{"compound": "YbNi2B2C", "space_group": "I4/mmm", "system": "(100) surface, 6.9 Å film", "method": "LDA", "density of states within about 0.2 eV of the Fermi energy [states/eV per atom]": 0.311}
{"compound": "Rh₂ZnIn₅", "space_group": "#84", "system": "neutral C interstitial defect, 32-atom cell", "method": "HISS", "density of states within about 0.4 eV of the Fermi energy [states/eV per atom]": 0.216}
{"compound": "MgBePbGeP4", "space_group": "I-4", "method": "SG4", "bulk elastic modulus [GPa]": 71}
{"compound": "YPd2Sn", "space_group": "Fm-3m", "system": "(110) surface, 9.5 Å film", "method": "PBEsol", "E_surf [J/m²]": 1.13}
{"compound": "L12 PtNi₃", "system": "Cu replacing Pt, 1 in 8", "method": "r²SCAN", "remark": "doubtful: the cells may be in different spin or electronic states, so their differences needn't come from the stated change", "density of states within about 0.4 eV of the Fermi energy [states/eV per atom]": 1.043, "spin polarization around the Fermi energy [%]": -68.59, "cell spin magnetic moment [μB]": 21.94, "maximum local spin moment [μB]": 0.862}
{"compound": "beta-nickel monoaluminide", "system": "Mg replacing Ni, 1 in 16", "method": "PBEsol", "substitutional energy [eV]": 2.15}
{"compound": "ZrIr₂Pd", "space_group": "#123", "system": "Hf replacing Zr, 1 in 8", "method": "HSE06", "density of states within about 0.4 eV of the Fermi energy [states/eV per atom]": 0.500}
{"compound": "Zr₂PtSi₂Ge", "system": "(100)-oriented film, about 8 Å thick (on the ordered crystal's own axes), with Ti for the outermost Ge", "method": "HSE06", "magnetic moment [Bohr magnetons per atom]": 0.20}
{"compound": "Zn₂SeTe", "space_group": "#121", "method": "Stillinger-Weber (force field)", "volume per atom [Å³/atom]": 25.6}
{"compound": "Pd2PtGe2", "space_group": "Cmc21", "method": "r²SCAN", "volume per atom [Å³/atom]": 15.9}
{"compound": "Ge5SSe3Te", "space_group": "R3m", "method": "HISS", "calculated min. direct gap [eV]": 1.030}
{"compound": "TiMo3", "space_group": "P21/m", "system": "(010) surface, 8.8 Å film", "method": "LDA", "density of states within about 0.2 eV of the Fermi energy [states/eV per atom]": 0.861}
{"compound": "Y₆BiSe₅", "space_group": "#12", "system": "neutral missing Se atom (site 1 of 3), 36-atom cell", "method": "r²SCAN", "density of states within about 0.4 eV of the Fermi energy [states/eV per atom]": 0.471}
{"compound": "GaSF", "space_group": "#160", "system": "isolated sheet, 1 layer", "method": "TASK", "remark": "doubtful", "electron affinity (EA) [eV]": 2.40}
{"compound": "AlNbC₂(11-20)", "space_group": "#166", "system": "7.8 Å film", "method": "r²SCAN", "vacuum work function [eV]": 4.61}
{"compound": "Ti₄Ta₂CoNi", "space_group": "#123", "method": "PBEsol", "volume per atom [Å³/atom]": 14.9}